Calculated properties

At the r2SCAN level, WMoPt2 [Pmm2, #25] shows a density of states N(E) averaged over approximately E_F ± 0.2 eV of 0.632 states/eV per atom, a mean Fermi velocity ⟨v_F⟩ of 4.054 10⁵ m/s, a Drude plasma energy ħω_p averaged over directions of 5.091 eV and a direction-averaged ρλ of 10.68 10⁻¹⁶ Ω m².

According to WC, CsRb2TlCl6 [R3, #146] has a mean atomic volume of 34.9 Å^3/atom.

According to PBEsol, strontium indium oxide [Ama2, #40] (remark: without LO-TO splitting) has an ω_max(Γ) of 627 cm-1.

According to r2SCAN, AuInSe2 [P1, #1] has a ΔE_f of -0.42 eV atom⁻¹.

At the PET-OMAD-S (machine-learned potential) level, ZnCdSn2P3Sb [P1, #1] shows a bulk modulus of 59 GPa.

At the r2SCAN level, MgZn5TeSSe4 [Cm, #8] shows an orientationally averaged effective hole mass (harmonic average) of 0.480 mₑ, a largest normal-mode wavenumber at the simulation cell's Brillouin-zone center of 360.2 cm-1 and an energy relative to the composition-weighted average of MgZn5S2Se4 and MgZn5Te2Se4 in their Cm forms of 20.17 meV/atom.

At the rev-vdW-DF2 level, CaTl2O2 [R-3m, #166] (remark: without LO-TO splitting) shows an ω_max(Γ) of 435 cm-1.

At the PET-OMAD-S (machine-learned potential) level, NbCoCuAl [F-43m, #216] shows a bulk modulus of 175 GPa.

At the r2SCAN level, FeRh2In [P4/mmm] (-4.5% uniaxial strain along [100], other dimensions held) shows a density of states N(E) averaged over approximately E_F ± 0.2 eV of 0.487 states/eV per atom, a mean Fermi velocity ⟨v_F⟩ of 3.922 10⁵ m/s, a DOS spin polarization near E_F of -42.29 %, a highest spin magnetic moment among all atomic sites of 3.433 μB, a strain energy of 23.38 meV/atom and a longitudinal stress in uniaxial tension (+) or compression (−) of -12.82 GPa.

At the rev-vdW-DF2 level, Rh3AsP [I212121, #24] shows a calculated energy band gap of 0.00 eV.

According to MACE-MPA-0 (machine-learned potential), fluorite-type PtIn2 (uniaxial [110] strain of +1.5%) has a strain energy of 1.258 meV/atom and a longitudinal stress in uniaxial tension (+) or compression (−) of 1.204 GPa.

According to PBEsol, Ag3PSe4 [P-43m] has a bulk modulus of 58 GPa.